We ran r2SCAN-D4/SMD//B3LYP-D4 on the aqueous cleavage of the Si-N bond of SiF3-N(SiH3)2 (a cluster model of silicon nitride) by acid hydrolysis with H3O⁺ (3 further explicit waters, etchant at 1 mol/L, associative path) (remark: this method missed its lab check) and found that its Gibbs energy of the reactant complex relative to the separated reactants (25 °C) is 36.4 kJ/mol, its Gibbs energy of the first transition state relative to the separated reactants (Si-O forms, 25 °C) is 58.1 kJ/mol, its Gibbs energy of the first intermediate relative to the separated reactants (adduct, 25 °C) is 53.3 kJ/mol, its Gibbs energy of the second intermediate relative to the separated reactants (adduct, 25 °C) is 53.7 kJ/mol, its Gibbs energy of the third transition state relative to the separated reactants (H transfer, 25 °C) is 58.8 kJ/mol and its Gibbs energy of the third intermediate relative to the separated reactants (adduct, 25 °C) is 30.4 kJ/mol. We ran HISS on an interstitial N2 molecule in amorphous InGaZnO4 of low density (5.53 g/cm³) (at a site beside a void where it rests at charge 0 as an N2 molecule, with N bonded to no metal, and N bonded to no metal, Fermi level at the conduction band minimum, against N2 gas) (remark: a learned potential made the glass; not checked against measurements; without dispersion; one site in one model) and found that its formation energy (charge 0) is 0.04 eV. We ran r2SCAN ΔSCF on r2SCAN+rVV10 geometries on a C atom (in C4F3; bonded to F and C, and to 2 W of the surface) of reacted hexafluorobutadiene (split into 3 × F (on W) and C4F3 (on W)) on bare W(110) (coverage 0.88 per nm²) (remark: its lab check passed, but had no case like this; other products may be lower) and found that its core-level C 1s binding energy (from the Fermi level, calibrated to one measured line) is 285.29 eV. When a surface Al atom (bonded to 3 N, and to C of the adsorbate; 0.1 Å below the adsorbate-free surface's top heavy atom) beside the adsorbed product of the step SiMe3(NMe2) → SiMe3* + NMe2* on bare AlN(10-10) (coverage 1.08 per nm²) is calculated with r2SCAN ΔSCF on r2SCAN+rVV10 geometries (remark: its lab check passed, but had no case like this; its calibration, in a metal, may not carry over; the product may have lower forms), the core-level Al 2p3/2 binding energy (from the vacuum level of the adsorbate-free surface, calibrated to one measured line) is 78.20 eV. When the reaction HCl* → Cl* + H* on Si-terminated CoSi2(111) precovered with 5.4 SiCl per nm² (1.12 nm² cell) is calculated with rev-vdW-DF2 (remark: this method missed its lab check on clean surfaces' barriers), the activation barrier from the adsorbed reactant is 0.26 eV, the reverse activation barrier from the separately adsorbed products is 0.89 eV, the energy of the transition state relative to the gas-phase reactant is -0.05 eV and the energy of the transition state less that on the clean surface, both relative to the gas is -0.05 eV. When thermal ALD of Rh on Rh(211) from Rh(CH2CHCH2)(CO)2, then O3 (doses: 10 Pa for 2 s then 100 Pa for 10 s, with 5 s purges) is calculated with a mean-field microkinetic model on r2SCAN+rVV10//rev-vdW-DF2 (worse than guessing on published processes) (remark: this model missed its lab check; every site acts as a step edge in the model; the precursor already loosens a ligand as it lands; the model has no sink for the precursor's carbon, so any that stays limits growth; saturation is unsure, as dense layers rebuild the surface; the slab's lower magnetic state isn't used; no growth of Rh, with solid RhO2 favoured; that may be false, as this functional puts deposition too far uphill), the net Rh growth per cycle (100 °C) is 0.00 atoms/nm². When an O atom (neighbours Zn at 1.95 Å (which has 4 O), Zn at 2.14 Å (4 O), In at 2.16 Å (5 O), In at 2.25 Å (5 O); 2.63 Å from the defect) at an O vacancy (charge 0; the missing O was bonded to 1 In and 3 Zn; nearest metals In at 1.7 Å, Zn at 2.0 Å, Zn at 2.3 Å, Zn at 2.5 Å and Zn at 3.4 Å) in In-Ga-Zn oxide (amorphous, 3:1:2 metal atomic ratio) is calculated with DFT (r2SCAN) (remark: not checked against measurements; a learned potential made the glass; it may ionize in a larger cell; with the core hole its sign may differ), the initial-state O 1s binding-energy shift (relative to its element's mean in the defect-free film) is 0.29 eV and the initial-state O 1s binding-energy shift (relative to the same atom without the defect) is 0.61 eV. We ran r2SCAN+rVV10 on isolated Cr atom on substrate-free 1T-ZrS2 single layer with a cross-layer S vacancy pair on nearest-neighbour top and bottom sites (at the first-order saddle point of the penetration path) and found that its distance from the sheet's mid-plane is 0.27 Å, its Bader charge of Cr is 0.51 e, its shortest Cr-S distance is 2.39 Å, its shortest Cr-Zr distance is 2.72 Å and its deformation energy of the sheet is 0.69 eV.